Computed values

According to PET-MAD-S 1.6 (machine-learned potential), monoclinic Bi7GeZr4 (Pm) has an E_form of -0.35 eV atom⁻¹.

At the vdW-DF-cx level, CoAlNi (P3m1) shows a calculated VBM–CBM gap of 0.00 eV.

At the revPBE level, orthorhombic GePd3Pt3Si2 (Amm2) (under biaxial strain of -2.4% in the (001) plane) shows a calculated VBM–CBM gap of 0.00 eV.

According to DFT (PBEsol), a nanosheet of Cl6SnZn (using the ZnGeCl6 cell parameters) has a valence band maximum below the vacuum level of 7.74 eV.

According to PBE+D3(BJ), trigonal Hf2S10SnZr2 (P-3m1) (biaxially strained by +1.5% in the (0001) plane, cell otherwise fixed) has an average distance from each atom to its closest neighbor of 2.567 Å, a minimum distance from Hf to its nearest neighbors of 2.559 Å and a distance from Hf to its farthest first-shell neighbor of 2.559 Å.

At the DFT (PBE) level, rhombohedral AsMn3Sn (R-3m) (remark: not the ground state) shows a mean density of states in a window of roughly ±0.4 eV centred on E_F of 0.761 states/eV per atom and a largest atomic spin magnetic moment of 2.617 μ_B.

According to DFT (PBEsol), monoclinic C8TaTi6W (P2/m) (-2.25% [010] uniaxial strain) has a V/N of 10.0 A^3/atom.

At the AM05 level, NaMgBi (P4/nmm) shows a G_VRH of 13.09 GPa, a VRH-averaged elastic modulus E of 33.21 GPa, a second-order elastic constant C11 of 57.02 GPa, a second-order elastic constant C12 of 6.30 GPa, a second-order elastic constant C13 of 11.70 GPa and a second-order elastic constant C33 of 42.51 GPa.